Computed values

hydrogen interstitial (H_i) in amorphous In-Ga oxide with In:Ga = 1:5, 180-atom supercell, sample 8 by r²SCAN + transition-state theory (remark: a learned potential made the glass; not checked against measurements) → ratio of proton to deuteron diffusivity at 100 °C 3.1, ratio of proton to deuteron diffusivity at 200 °C 2.6, ratio of proton to deuteron diffusivity at 300 °C 2.2, ratio of proton to deuteron diffusivity at 400 °C 2.0
bare (0001) face of ruthenium, tricarbonyl(1,3-cyclohexadiene)ruthenium adsorbed on a full inhibitor layer of aniline (bound by aniline → C6H6N* + ½ H2; 1.9 per nm²), less one molecule per cell,, 1.57 nm² supercell by r²SCAN+rVV10 (remark: not checked against measurements) → non-dissociative adsorption energy (negative if bound) -4.49 eV
calcium–xenon neutral-atom pair in isolation, lowest state found, a positive value means Xe is the positive end of the dipole by scalar-relativistic r²SCAN → dipole moment at a separation of 2 Å 1.32 D, dipole moment at a separation of 2.2 Å 2.56 D, dipole moment at a separation of 2.4 Å 3.44 D, dipole moment at a separation of 2.6 Å 3.90 D, dipole moment at a separation of 2.8 Å 3.98 D, dipole moment at a separation of 3 Å 3.75 D
aluminum (111) surface, bare before adsorption, with 10.9 × 10¹⁴ H atoms/cm² adsorbed, removal of one surface atom as AlH3(g), 0.83 nm² surface cell by r²SCAN+rVV10 (remark: not checked against measurements; a rebuilt layer, which a real surface needn't reach; an upper bound) → energy cost of removal at the easiest site found, with any ligands abstracted from the surface 1.69 eV
an isolated pair of neutral Mg and Te atoms, lowest electronic state found, positive if the Te end is positive by scalar-relativistic r²SCAN → dipole moment at a separation of 0.2 Å -1.91 D, dipole moment at a separation of 0.25 Å -2.74 D, dipole moment at a separation of 0.3 Å 0.93 D, dipole moment at a separation of 0.35 Å -0.14 D, dipole moment at a separation of 0.45 Å -1.50 D, dipole moment at a separation of 0.5 Å -0.54 D
breaking of the Si-N bond in a cluster model of SiCN, Si(NH₂)₃-NHSi(CH₃)₃, on reaction with HF₂⁻ in the aqueous phase, plus 3 explicit H2O, etchant conc. 1 M, proceeding associatively by r²SCAN-D4/SMD//B3LYP-D4 (remark: this method missed its lab check; the change with temperature is unreliable; probably overstates the barrier, as another protonated group would leave first; ωB97M-V's Si-N barriers are far below those from measured etch rates) → log10(k_Eyring/s⁻¹) per bond at 80 °C with 1 mol/L etchant 6.9
amorphous InGaZnO4 (cooled at 270 K/ps), O atom (bonded to 3 Ga and 1 Zn; to 3 Ga without the defect; 3.79 Å from the defect) at an O vacancy (charge 0; the missing O was bonded to 1 In, 2 Ga and 1 Zn; nearest metals In at 1.2 Å, Ga at 1.7 Å, Ga at 2.3 Å, Zn at 2.6 Å and In at 3.6 Å) by LAK on r²SCAN geometries (remark: such values missed their lab check; a learned potential made the glass) → C_Q(¹⁷O) -3.90 MHz
an adlayer of PhEt on Mo(111), 1.55 nm² cell, PhEt: ethylbenzene by rev-vdW-DF2 → surface work function at 0.6 adsorbates/nm² 3.71 eV, average net Bader charge on each adsorbate at 0.6 nm^-2 -1.11 e, surface work function at 1.9 adsorbates/nm² 3.27 eV, average net Bader charge on each adsorbate at 1.9 nm^-2 -1.24 e, surface work function at 2.6 adsorbates/nm² 3.24 eV, average net Bader charge on each adsorbate at 2.6 nm^-2 -1.00 e